First-principles data

compound, space group, method, calculated Eg^dir [eV], calculated band gap with SOC [eV], calculated SOC-corrected minimum direct gap [eV]
PbPa2O6, P-3m1, HSE06, 3.82, 3.53, 3.53